DFT results

rev-vdW-DF2//r2SCAN+rVV10 predicts that the reaction Zr(CH3)3* + F* + CH4(g) → Zr(CH3)4* + HF(g) at the added Zr atom (originally bonded to 6 F) on β-ZrF4(100) with one added ZrF4 unit (periodic surface cell, 1.54 nm² in area) (remark: not checked against measurements) has a reaction energy of the ligand's uptake of 2.77 eV. r2SCAN+rVV10 gives the reaction InH* + F* + SiH4(g) → InH2* + SiH3F(g) at a top In atom (originally bonded to 6 F) on InF3(01-12) (1.17 nm² cell) (remark: not checked against measurements; a state may be metastable) a reaction energy of the ligand's uptake of -0.17 eV. r2SCAN+rVV10 gives the reaction Co(CO)2* + CO(g) → Co(CO)3* at the added Co atom (originally bonded to 3 Co) on Co(0001) with an adatom (1.31 nm² cell) (remark: not checked against measurements; a state may be metastable) a reaction energy of the ligand's uptake of -1.18 eV. RPBE//r2SCAN+rVV10 gives the reaction Ga* + F* + Zn(C2H5)2(g) → Ga(C2H5)* + ZnF(C2H5)(g) at a top Ga atom (originally bonded to 5 F) on GaF3(01-12) surface at its five-coordinated site (periodic surface cell, 2.01 nm² in area) (remark: not checked against measurements; a state may be metastable) a reaction energy of the ligand's uptake of 0.50 eV. r2SCAN+rVV10 predicts that the reaction Al* + F* + Hhfac(g) → Al(hfac)* + HF(g) at a top Al atom (originally bonded to 5 F) on amorphous AlF3 (periodic surface cell, 1.39 nm² in area) (remark: not checked against measurements; one site of one small amorphous model) has a reaction energy of the ligand's uptake of -0.40 eV. RPBE//r2SCAN+rVV10 predicts that the reaction Zn* + NH3(g) → Zn(NH3)* at a top Zn atom (originally bonded to 4 F and 1 O) on fluorinated w-ZnO(10-10) (11.9 F/nm²) (periodic surface cell, 1.34 nm² in area) (remark: not checked against measurements; the surface is metastable, as it has a lower form) has a reaction energy of the ligand's uptake of -0.42 eV. rev-vdW-DF2//r2SCAN+rVV10 gives the reaction Hf* + Hdmae(g) → Hf(dmae)* + H* (on O) (dmae = 2-dimethylaminoethoxide) at a top Hf atom (originally bonded to 6 O) on bare m-HfO2(-111) surface (periodic surface cell, 1.31 nm² in area) (remark: not checked against measurements) a reaction energy of the ligand's uptake of -2.41 eV. HSE06-D3(BJ)//r2SCAN+rVV10 gives the reaction Al(OCH3)* + CH3OH(g) → Al(OCH3)2* + H* (on O) at a top Al atom (originally bonded to 3 O) on clean α-Al2O3(0001) surface (periodic surface cell, 1.37 nm² in area) (remark: not checked against measurements) a reaction energy of the ligand's uptake of -2.40 eV. r2SCAN+rVV10 predicts that the reaction Hf* + F* + CH4(g) → Hf(CH3)* + HF(g) at the added Hf atom (originally bonded to 6 F) on HfF4(100) with one added HfF4 unit (periodic surface cell, 1.52 nm² in area) (remark: not checked against measurements) has a reaction energy of the ligand's uptake of 2.38 eV. RPBE//r2SCAN+rVV10 gives the reaction Si* + F* + H2O(g) → Si(OH)* + HF(g) at a top Si atom (originally bonded to 3 O and 1 F) on (101) surface of α-cristobalite SiO2 with 4.9 F/nm² (periodic surface cell, 1.63 nm² in area) (remark: not checked against measurements) a reaction energy of the ligand's uptake of 0.38 eV. HSE06-D3(BJ)//r2SCAN+rVV10 gives the reaction Zr(CH3)* + F* + Al(CH3)3(g) → Zr(CH3)2* + AlF(CH3)2(g) at a top Zr atom (originally bonded to 6 F) on β-ZrF4(-111) (1.80 nm² cell) (remark: not checked against measurements) a reaction energy of the ligand's uptake of 0.61 eV. ωB97M-V//r2SCAN+rVV10 predicts that the reaction Hf(HCOO)2* + HCOOH(g) → Hf(HCOO)3* + H* (on O) at a top Hf atom (originally bonded to 6 O) on bare m-HfO2(-111) surface (periodic surface cell, 1.31 nm² in area) (remark: not checked against measurements; a state may be metastable) has a reaction energy of the ligand's uptake of -1.93 eV. HSE06-D3(BJ)//r2SCAN+rVV10 gives the reaction Ti(CH3)* + F* + CH4(g) → Ti(CH3)2* + HF(g) at a top Ti atom (originally bonded to 4 O and 2 F) on fluorinated anatase TiO2(101), with 10.3 F per nm² (1.16 nm² cell) (remark: not checked against measurements; a state may be metastable) a reaction energy of the ligand's uptake of 2.39 eV. ωB97M-V//r2SCAN+rVV10 gives the reaction GaCl2* + F* + HCl(g) → GaCl3* + HF(g) at a top Ga atom (originally bonded to 3 N and 3 F) on GaN(0001), with three F for every four top Ga atoms (periodic surface cell, 1.40 nm² in area) (remark: not checked against measurements; a state may be metastable; the polar slab has an unscreened field) a reaction energy of the ligand's uptake of -0.36 eV. ωB97M-V//r2SCAN+rVV10 gives the reaction Sn* + F* + Al(CH3)3(g) → Sn(CH3)* + AlF(CH3)2(g) at a top Sn atom (originally bonded to 6 F) on (001) facet of SnF4 (periodic surface cell, 1.65 nm² in area) (remark: not checked against measurements) a reaction energy of the ligand's uptake of -2.08 eV. RPBE//r2SCAN+rVV10 predicts that the reaction La* + F* + SiI4(g) → LaI* + SiFI3(g) at a top La atom (originally bonded to 9 F) on (0001) facet of LaF3 (periodic surface cell, 1.33 nm² in area) (remark: not checked against measurements) has a reaction energy of the ligand's uptake of -0.30 eV. rev-vdW-DF2//r2SCAN+rVV10 predicts that the reaction SnCl2* + F* + HCl(g) → SnCl3* + HF(g) at a top Sn atom (originally bonded to 5 O and 1 F) on fluorine-terminated rutile SnO2(110) at 9.3 F nm⁻² (periodic surface cell, 1.29 nm² in area) (remark: not checked against measurements; a state may be metastable; sensitive to the slab's thickness) has a reaction energy of the ligand's uptake of -0.19 eV. HSE06-D3(BJ)//r2SCAN+rVV10 predicts that the reaction La(NH3)* + NH3(g) → La(NH3)2* at a top La atom (originally bonded to 8 Cl) on (10-10) facet of LaCl3 (periodic surface cell, 1.96 nm² in area) (remark: not checked against measurements; a state may be metastable) has a reaction energy of the ligand's uptake of -0.57 eV.